Simulation summary

[r2SCAN+rVV10] a free-standing (111) film of 5 cation layers cut from monoclinic (P21/c) HfO2, with 4 × (O replaced by NH) on each face per 49 Å² cell (remark: not checked against measurements; sensitive to the arrangement of H; the k-mesh can miss a band edge): electron affinity from the bulk CBM, averaged over both surfaces = 1.10 eV
[HSE06 on r2SCAN+rVV10 geometries] a free-standing (100) film of 6 cation layers cut from antipolar orthorhombic (Pbca) ZrO2, indexed on a 10.1 × 5.3 × 5.1 Å cell, with 1 HF taken up on each face per 27 Å² cell (remark: not checked against measurements; sensitive to the arrangement of H; the k-mesh can miss a band edge): electron affinity from the bulk CBM, averaged over both surfaces = 3.66 eV
[HSE06 on r2SCAN+rVV10 geometries] freestanding Hf₀.₅Zr₀.₅O₂ membrane with (112) faces and 8 cation layers, derived from the tetragonal P42/nmc polymorph, indexed on a 3.6 × 3.6 × 5.2 Å cell, Hf and Zr in alternate planes, at -1.5% biaxial strain, bare (remark: not checked against measurements; the k-mesh can miss a band edge): bulk-based electron affinity of the surface with the higher vacuum level = 1.97 eV, depth of the bulk conduction band minimum below vacuum on the lower-vacuum-level side = 1.92 eV